Computed values

* marcasite-type FeSe2 [Pnnm, No. 58], (100)-oriented surface, d_slab = 4.7 Å: LDA (remark: doubtful) mean nearest-neighbour (NN) spacing 2.196 Å, slab thickness between the outermost nuclei 4.505 Å, minimum interatomic distance 2.178 Å
* fcc Al, (001)-oriented surface, d_slab = 6.0 Å: PBEsol mean nearest-neighbour (NN) spacing 2.838 Å, slab thickness between the outermost nuclei 4.160 Å, minimum interatomic distance 2.838 Å
* MgLi2 [Cmcm, No. 63], (100)-oriented surface, d_slab = 7.3 Å: PBE mean nearest-neighbour (NN) spacing 2.823 Å, slab thickness between the outermost nuclei 4.974 Å, minimum interatomic distance 2.729 Å
* GeBi2Te4 [R-3m], sheet, 1 layer: rev-vdW-DF2 mean nearest-neighbour (NN) spacing 3.038 Å, height difference Δz between the highest and lowest atoms 11.07 Å, unit-cell parameter a 4.334 Å
* CuPt-ordered Ga0.5Al0.5As, (11-20)-oriented surface, d_slab = 16.0 Å: PBEsol mean nearest-neighbour (NN) spacing 2.451 Å, slab thickness between the outermost nuclei 14.57 Å, minimum interatomic distance 2.428 Å
* MnCo [P-6m2], (11-20) surface, 8.5 Å film: PBEsol (remark: doubtful) mean nearest-neighbour (NN) spacing 2.333 Å, slab thickness between the outermost nuclei 7.122 Å, minimum interatomic distance 2.273 Å
* fcc Pd, (111)-oriented surface, d_slab = 11.2 Å: PBEsol mean nearest-neighbour (NN) spacing 2.734 Å, slab thickness between the outermost nuclei 8.934 Å, minimum interatomic distance 2.730 Å
* wurtzite GaAs, (11-20)-oriented surface, d_slab = 6.1 Å: r2SCAN mean nearest-neighbour (NN) spacing 2.432 Å, slab thickness between the outermost nuclei 4.419 Å, minimum interatomic distance 2.408 Å
* ordered RbCl0.5Br0.5 [P4/mmm, No. 123], (110)-oriented surface, d_slab = 14.5 Å: PBE mean nearest-neighbour (NN) spacing 3.467 Å, slab thickness between the outermost nuclei 11.84 Å, minimum interatomic distance 3.375 Å
* beta-Ge3N4 [P6_3/m, No. 176], (0001)-oriented surface, d_slab = 4.6 Å: LDA mean nearest-neighbour (NN) spacing 1.773 Å, slab thickness between the outermost nuclei 3.750 Å, minimum interatomic distance 1.718 Å
* CuNiSb2 [P-3m1, No. 164], (10-10)-oriented surface, d_slab = 7.0 Å: r2SCAN mean nearest-neighbour (NN) spacing 2.507 Å, slab thickness between the outermost nuclei 5.656 Å, minimum interatomic distance 2.456 Å
* W2NbCN2 [C2, No. 5], (100)-oriented surface, d_slab = 12.1 Å: PBEsol mean nearest-neighbour (NN) spacing 2.120 Å, slab thickness between the outermost nuclei 10.93 Å, minimum interatomic distance 2.039 Å
* Sn2Si3C2Ge3 [Cm, No. 8], (010)-oriented surface, d_slab = 7.5 Å: PBE mean nearest-neighbour (NN) spacing 2.093 Å, slab thickness between the outermost nuclei 7.149 Å, minimum interatomic distance 1.779 Å
* SiO2 [Cc, No. 9], (010)-oriented surface, d_slab = 13.2 Å: PBE mean nearest-neighbour (NN) spacing 1.594 Å, slab thickness between the outermost nuclei 12.15 Å, minimum interatomic distance 1.539 Å
* MoWNb2S8 [Cm, No. 8], two-dimensional crystal, 1L nanosheet: PBE+D3(BJ) mean nearest-neighbour (NN) spacing 2.422 Å, height difference Δz between the highest and lowest atoms 3.145 Å, unit-cell parameter a 3.244 Å, unit-cell parameter b 11.26 Å
* SnHfS2Se2 [P2/m, No. 10], two-dimensional crystal, 1L nanosheet: r2SCAN+D3(BJ) mean nearest-neighbour (NN) spacing 2.599 Å, height difference Δz between the highest and lowest atoms 3.199 Å, unit-cell parameter a 3.701 Å, unit-cell parameter b 6.525 Å
* Ru2P [Fm-3m], (111) surface, 12.7 Å film: r2SCAN mean nearest-neighbour (NN) spacing 2.372 Å, slab thickness between the outermost nuclei 10.95 Å, minimum interatomic distance 2.369 Å
* CsCNS [Pnma, No. 62], (100)-oriented surface, d_slab = 4.1 Å: r2SCAN mean nearest-neighbour (NN) spacing 1.770 Å, slab thickness between the outermost nuclei 3.856 Å, minimum interatomic distance 1.185 Å
* CsTlP2S6 [Imm2], (100) surface, 10.6 Å film: PBEsol mean nearest-neighbour (NN) spacing 2.284 Å, slab thickness between the outermost nuclei 10.24 Å, minimum interatomic distance 1.967 Å
* MnP-type CrP [Pnma, No. 62], (100)-oriented surface, d_slab = 10.6 Å: PBEsol (remark: doubtful) mean nearest-neighbour (NN) spacing 2.290 Å, slab thickness between the outermost nuclei 9.669 Å, minimum interatomic distance 2.251 Å
* ordered Cd0.5Hg0.5Te [P3m1, No. 156], (11-20)-oriented surface, d_slab = 4.6 Å: PBEsol mean nearest-neighbour (NN) spacing 2.732 Å, slab thickness between the outermost nuclei 2.797 Å, minimum interatomic distance 2.727 Å
* SnGeSeTe [Pmc2_1, No. 26], two-dimensional crystal, 3 ML: rev-vdW-DF2 mean nearest-neighbour (NN) spacing 2.721 Å, height difference Δz between the highest and lowest atoms 14.31 Å, mean interlayer spacing ⟨d⟩ 5.689 Å
* TiMoC [I-4m2], (100) surface, 6.4 Å film: PBE mean nearest-neighbour (NN) spacing 2.037 Å, slab thickness between the outermost nuclei 4.552 Å, minimum interatomic distance 1.966 Å
* Al2Ga [C2/m, No. 12], (001)-oriented surface, d_slab = 18.8 Å: PBE mean nearest-neighbour (NN) spacing 2.866 Å, slab thickness between the outermost nuclei 16.77 Å, minimum interatomic distance 2.839 Å